When the (110) surface of MgHfCuZn (space group F-43m) (9.0 Å film) is calculated with HISS, the DOS within ~0.2 eV of EF is 0.385 states/eV per atom.